* the reaction Hf(CH3)2Cp2* + H* → Hf(CH3)Cp2* + CH4* on Hf/N-terminated HfN(100): harmonic transition-state theory on r2SCAN+rVV10//rev-vdW-DF2 (remark: the same calculation in rev-vdW-DF2 missed its lab check on barriers; an adsorbed state has a lower form, perhaps behind a barrier; further bonds break past the saddle) log10 of the site-normalized forward rate constant in s⁻¹ at unit coverages, 200 °C -7.3, log10 of the site-normalized forward rate constant in s⁻¹ at unit coverages, 300 °C -3.9, log10 of the site-normalized forward rate constant in s⁻¹ at unit coverages, 400 °C -1.6
* reaction Rh(MeCp)(chd)* → Rh(cyclo[C(CH2)CHCHCHCH])(chd)* + H* on Rh(111) precovered with 10.2 H per nm², 1.57 nm² cell, chd: 1,3-cyclohexadiene: harmonic transition-state theory on RPBE//rev-vdW-DF2 (remark: may be too fast, as any rise to the separated fragments isn't counted; the reactant is unbound in this method, so this means little) log10 of the rate constant of the forward reaction in s⁻¹ at 200 °C 5.9, log10 of the rate constant of the forward reaction in s⁻¹ at 300 °C 7.1, log10 of the rate constant of the forward reaction in s⁻¹ at 400 °C 8.0